Computed values

Calculations on SrSnS2 (P41212) with HSE06, on r2SCAN+rVV10's cells yield a ΔE_g (HSE06) at 1% in-plane tensile strain of 48 meV.
With HSE06, on r2SCAN+rVV10's cells, we obtain for Li2SnN2 (P-3m1) a ΔE_g (HSE06) at 1% in-plane tensile strain of -148 meV.
With HSE06, on r2SCAN+rVV10's cells, we obtain for Pb2SeF2 (P-3m1) a ΔE_g (HSE06) at 1% in-plane tensile strain of -11 meV.
With HSE06, on r2SCAN+rVV10's cells, we obtain for Tl2SeBr4 (I4/mmm) a ΔE_g (HSE06) at 1% in-plane tensile strain of 48 meV.